| compound | theory | remark | result |
|---|---|---|---|
| (112̄5) twin in WC-type MoP | RPBE | not checked against measurements | grain boundary energy 1.850 J/m^2 |
| the gas-phase dissociative ionization e⁻ + SiMe2(NH2)2 → SiMe(NH2)2 + CH3⁺ + 2 e⁻ | CCSD(T)//ωB97X-D3(BJ) | not checked against measurements | thermochemical onset at 0 K 13.77 eV |